| Crystal | Space group | System | Functional | Remark | Result |
|---|---|---|---|---|---|
| (Ni$_{0.75}$Rh$_{0.25}$)$_2$Ge | Pnma, #62 | random substitutional alloy | r2SCAN | - | mixing energy -5.6 meV per atom; regular solution parameter Ω -0.044 eV per shared site; density ρ 9.57 g/cc; departure of the cell volume from Vegard's law (positive if larger) 1.2 % |
| Ba4FeTaO8 | Cmmm | (010) surface, ending in Ba2O2 over FeTaO4, from the bulk band edges | r2SCAN+U | - | valence band maximum below the vacuum level 3.1 eV |
| CaLu2O4 | Pnma | neutral Ca vacancy, Ca-rich | r2SCAN | - | E$_f$ 8.1 eV |
| SrSn3S4 | Pm | N on S's site, site 1b at 0.82 0.5 0.46, in the growth that favours it most | r2SCAN+rVV10 with HSE06 band edges | - | formation energy E$_f$ of the defect with charge 0 for a Fermi level at the top of the valence band 2.13 eV; formation energy E$_f$ of the defect with charge -1 for a Fermi level at the top of the valence band 2.14 eV |
| Ca3 O6 Ru1 (11$\bar{2}$0) | R$\bar{3}$, #148 | outermost layer half a layer of O, subsurface 2 Ca, 2 O and Ca | r2SCAN | - | E$_{vac}$ − E$_F$ 4.2 eV |
| Cr1 S3 Th1 (100) | Pnma, #62 | outermost layer 2 S, subsurface Th and S, from the bulk band edges | r2SCAN | - | EA 4.4 eV |
| Cr1 Nb1 Se5 | P2$_1$/m, #11 | - | r2SCAN+rVV10 | - | d$_{NN}$(Se–Se) 2.37 angstrom; shortest Cr–Se bond length 2.47 angstrom; shortest Nb–Se bond length 2.64 angstrom |
| HfSiO4 | I41/amd | Ti on Hf's site next to a vacancy of Si | HSE06 | Ti_Hf–v_Si(-4) may not be converged; the host may rearrange around Ti_Hf–v_Si(-5); Ti_Hf–v_Si(-5) may not be converged; Ti_Hf–v_Si can rearrange into a lower defect | ε(4-/5-) − E$_v$ 5.87 eV; E$_c$ − ε(4-/5-) 1.37 eV |
| Ba1 O6 Sr1 Ti2 | I4mm, #107 | - | r2SCAN | - | shortest Ti–O bond length 1.85 angstrom; shortest Sr–O bond length 2.72 angstrom; shortest Ba–O bond length 2.77 angstrom |
| half-Heusler YAuSn (110) | F$\bar{4}$3m, #216 | outermost layer YAuSn, subsurface YAuSn | r2SCAN | - | E$_{vac}$ − E$_F$ 3.9 eV |
| G-phase Ti$_6$Co$_7$Al$_{16}$ (100) | - | outermost layer half a layer of Co, subsurface Ti | r2SCAN | - | E$_{vac}$ − E$_F$ 4.4 eV |
| Ga3 Ti5 (10$\bar{1}$1) | P6$_3$/mcm, #193 | outermost layer Ga, subsurface Ti and Ti | r2SCAN | - | mean of the two principal surface stresses (tension positive) 0.5 N/m |